BaSrSi4 in C2221, (110) surface, 20.0 Å film; DFT-HSE06; calculated minimum vertical band gap 0.398 eV
RuIn3 in P42/mnm; DFT-PBE; calculated minimum vertical band gap 0.621 eV
GeSi2 in C2/m; HSE06@PBE; calculated minimum vertical band gap 1.683 eV
B1 potassium fluoride, (001)-oriented surface, 21.3-Å-thick slab; DFT-HSE06; calculated minimum vertical band gap 6.738 eV [expt.: bulk KF (rocksalt, Fm-3m): band gap = 10.7 eV]